Computed values

| Formula | Space group | Case | Functional | Result |
|---|---|---|---|---|
| SbSiTe₃ | R3̄, No. 148 | - | r2SCAN+rVV10 | bulk modulus B 25 GPa |
| Ca₂Pt₆As | C2/m, No. 12 | - | r2SCAN | ε″ (interband, 3 eV) 12; ε″ (interband, 5 eV) 6.4 |
| Ba2V3F10 | C2/m | - | r2SCAN+U | TN 12 K; magnetic ordering temperature in the mean-field approximation 181 K; Curie–Weiss temperature -127 K; bandwidth of the spin-wave dispersion 27 meV; maximum magnon velocity 13 km/s |
| Ba₆Bi₂SbAs | P2₁/c, No. 14 | - | r2SCAN+rVV10 | Sb NQCC (absolute value) 106 MHz; position of the highest-frequency peak in the antimony NQR spectrum 31.0 MHz; EFG tensor eigenvalue Vzz for As 4.11 ×10²¹ V/m²; EFG asymmetry parameter η at the As site 0.45; As NQCC (absolute value) 30.9 MHz; position of the highest-frequency peak in the arsenic NQR spectrum 16.0 MHz |
| C17H12FNO | P-1 | - | r2SCAN+rVV10 | elastic modulus c24 0.6 GPa; elastic modulus c25 -1.6 GPa; elastic modulus c26 3.1 GPa; elastic modulus c34 -4.0 GPa; elastic modulus c35 -1.3 GPa; elastic modulus c36 0.2 GPa |
| V₂WCr | Immm, No. 71 | - | r2SCAN | formation energy 0.01 eV per atom |
| Tm2Ni2Sn | P4/mbm | 119Sn Mössbauer spectrum | r2SCAN | Sn Mössbauer shift δ (w.r.t. CaSnO₃ or SnO₂) 1.70 mm/s; tin quadrupole splitting Δ -0.88 mm/s; EFG tensor eigenvalue Vzz for Sn 10.6 ×10²¹ V/m²; EFG asymmetry parameter η at the Sn site 0.00 |
| Hf₂TiRu | P4/mmm, No. 123 | - | r2SCAN | Bader volume averaged over Hf sites 17.3 Å³; Bader volume averaged over Ti sites 16.4 Å³; Bader volume averaged over Ru sites 22.8 Å³ |